reaction Ir(EtCp)(chd)* → Ir(EtCp)* + chd* on Ir(100), chd: 1,3-cyclohexadiene; r2SCAN+rVV10//rev-vdW-DF2 (remark: the same calculation in rev-vdW-DF2 missed its lab check; a much lower path may exist; DFT didn't follow the whole path); apparent activation energy relative to the gas-phase reactant: 0.71 eV
surface reaction H2O_ads → OH_ads + H_ads on Ru(0001) with 2.0 × 10¹⁴ cm⁻² of preadsorbed CH2CHCHCH2, slab cell with a surface area of 1.02 nm²; optB88-vdW//rev-vdW-DF2 (remark: the same calculation in rev-vdW-DF2 missed its lab check on clean surfaces' barriers; any barrier to entering the layer is left out); apparent activation energy relative to the gas-phase reactant: 0.17 eV
reaction MoH2(EtCp)2* → MoH2(cyclo[C(CHCH3)CHCHCHCH])(EtCp)* + H* on Mo(110) precovered with 1.7 (EtCp) per nm², slab cell with a surface area of 1.75 nm²; optB88-vdW//rev-vdW-DF2 (remark: the same calculation in rev-vdW-DF2 missed its lab check on clean surfaces' barriers); apparent activation energy relative to the gas-phase reactant: -3.06 eV; ΔE_a,app (covered − clean), with gas-phase reference states: 1.18 eV
TaF5(ads) → TaF4(ads) + F(ads) on TaSi2(10-12) (Si termination, Cl precoverage 7.9 nm⁻²), slab cell with a surface area of 1.53 nm²; RPBE//rev-vdW-DF2 (remark: the surface itself rearranges; counts from the reactant's rearranged layer; the top may be too high, as its layer is in a higher form than the reactant's; may include a further rebuilding of the surface); apparent activation energy relative to the gas-phase reactant: 2.85 eV